Simulation summary

Zr5Bi3 (P63/mcm) by r²SCAN+rVV10 => density 9.50 g/cm³, energy above competing phases 38 meV/atom, cohesive energy 5.13 eV/atom, states at Fermi level 0.64 per eV per atom
MgB₂C₂ (Cmce) by r2SCAN => density 2.44 g/cm³, energy above competing phases -117 meV/atom, cohesive energy 6.09 eV/atom